Simulation summary

r2SCAN meta-GGA gives the Σ5 (210)[001] symmetric tilt CSL boundary in L1₂ Al3Sc with Al substituted by Co (replacing aluminum 1.3 Å from the grain-boundary plane, one solute atom for every 1.12 nm²) (remark: not checked against measurements) a bulk-to-segregation-site energy difference for the solute, substitutional in bulk Al3Sc as reference (negative = exothermic segregation) of -0.46 eV.

r2SCAN meta-GGA predicts that Cl replacing Al at the coincidence heterointerface of Al3Sc(111) and the Ti-terminated (111) face of TiN (solute replacing Al, d = 1.1 Å from the interface plane, solute density 1/0.87 nm⁻², coincidence cell 1:4, twist 0°, ε(TiN) = -3.4%, -3.4%) (remark: not checked against measurements; an idealized interface, with no sites tried inside the TiN) has a bulk-to-segregation-site energy difference for the solute, substitutional in bulk Al3Sc as reference (negative = exothermic segregation) of -0.53 eV.

r2SCAN+rVV10 gives P substituting for Al at the coincidence interface of Al3Sc(111) with two sheets of graphene (substituting on the most open Al site, one solute atom per 0.87 nm², matched at 3:16 surface cells, rotated by 30°, graphene strained by 1.8% and 1.8%) (remark: not checked against measurements; an idealized interface, with no sites tried inside the graphene) a bulk-to-segregation-site energy difference for the solute, substitutional in bulk Al3Sc as reference (negative = exothermic segregation) of -1.21 eV.

r2SCAN meta-GGA gives S substituting for Al at the metastable form of the coincidence interface of Al3Sc(111) with N-terminated wurtzite AlN(000-1) (solute replacing Al, d = 1.5 Å from the interface plane, solute density 1/1.16 nm⁻², coincidence cell 4:13, twist 13.9°, ε(AlN) = 3.2%, 3.2%) (remark: not checked against measurements; an idealized interface, with no sites tried inside the AlN; the clean interface may be only metastable; the solute relaxes over 1 Å off that site) a bulk-to-segregation-site energy difference for the solute, substitutional in bulk Al3Sc as reference (negative = exothermic segregation) of -1.85 eV.

RPBE predicts that the Al3Sc(111)/O-terminated α-quartz SiO2(0001) coincidence interface with Cl substituted on Al sites (solute coverage 1 atom per 0.87 nm², 3:4 coincidence cell, 30° rotation, SiO2 strained 1.7% and 1.7%) (remark: not checked against measurements; an idealized interface, with no sites tried inside the SiO2; the partner has distorted; a lower structure may exist) has a min E_seg vs. substitutional solute in bulk Al3Sc (E_seg < 0: segregation favored) of -3.49 eV.

RPBE predicts that silicon on Al sites in the Al3Sc(111) / N-terminated WC-type TaN(0001) coincidence interface (solute coverage 1 atom per 0.87 nm², 1:4 coincidence cell, 0° rotation, TaN strained -1.6% and -1.6%) (remark: not checked against measurements; an idealized interface, with no sites tried inside the TaN) has a min E_seg vs. substitutional solute in bulk Al3Sc (E_seg < 0: segregation favored) of -0.11 eV.

r2SCAN meta-GGA gives Cl incorporated on an interfacial Al lattice site in a commensurate Al₃Sc(111)/Ru(0001) heterostructure (substituting on the most open Al site, one solute atom per 0.87 nm², matched at 3:13 surface cells, rotated by 16.1°, Ru strained by 2.7% and 2.7%) (remark: not checked against measurements; an idealized interface, with no sites tried inside the Ru; the two sides sheared, so it depends on the coverage) a bulk-to-segregation-site energy difference for the solute, substitutional in bulk Al3Sc as reference (negative = exothermic segregation) of -0.69 eV.

r2SCAN meta-GGA gives Al substituting for Sc at the coincidence interface of Al3Sc(111) with Si-terminated 3C-SiC(111) (substituting on the most open Sc site, one antisite atom per 1.16 nm², matched at 4:13 surface cells, rotated by 13.9°, SiC strained by 4.1% and 4.1%) (remark: not checked against measurements; an idealized interface, with no sites tried inside the SiC) a bulk-to-segregation-site energy difference for the solute, substitutional in bulk Al3Sc as reference (negative = exothermic segregation) of -0.42 eV.

r2SCAN meta-GGA predicts that the Sc_Al substitutional defect at the Al3Sc(111)/Ti(0001) coincidence-lattice interface (substituting for Al 1.2 Å from the interface plane, one antisite atom per 0.87 nm², matched at 1:4 surface cells, rotated by 0°, Ti strained by -1.6% and -1.6%) (remark: not checked against measurements; an idealized interface, with no sites tried inside the Ti) has a bulk-to-segregation-site energy difference for the solute, substitutional in bulk Al3Sc as reference (negative = exothermic segregation) of 0.05 eV.